Calculated properties

hybrid DFT (HSE06) run on interstitial hydrogen near the interface between Si2N2O and Si(001), 0.8 Å from interface 1 in a-Si2N2O, bonded to 1 Si for q = +1 and to 1 Si for q = -1 (remark: one site in one model; includes a wider rearrangement of the stack; this method missed its lab check) finished: effective correlation energy U_eff at charge state 0 = 0.27 eV
r²SCAN+rVV10 run on CO on fluorinated r-GeO2(110) with terminal and bridging F densities of 5.6 and 5.6 nm⁻², coverage 0.93 × 10¹⁴ cm⁻², molecular state (remark: not checked against measurements; depends on the slab's thickness) finished: adsorption energy, negative when adsorption is favourable = -0.17 eV
r²SCAN+rVV10 run on polar orthorhombic (Pca21) ZrO2 with K on 6.25% of the cation sites and compensating vacancies on 4.69% of the O sites, stress-free, one quasi-random Zr30K2O61 cell (remark: a more distorted form of the stress-free polar phase is lower) finished: d_polar, anion average, referenced to fluorite sites = 0.302 Å
a mean-field microkinetic model on optB88-vdW//rev-vdW-DF2 (worse than guessing on published processes) run on thermal ALD of rhodium on Rh(100) with [RhCl(CO)2]2 as the precursor, followed by O3 and then H2, doses: 10 Pa for 2 s then 100 Pa for 10 s then 100 Pa for 10 s, with 5 s purges (remark: this model missed its lab check; the model has no sink for the precursor's carbon, so any that stays limits growth; saturation is unsure, as dense layers rebuild the surface; self-limited growth) finished: net Rh deposition per ALD cycle at 100 °C = 8.1 atoms/nm², net Rh deposition per ALD cycle at 200 °C = 8.3 atoms/nm²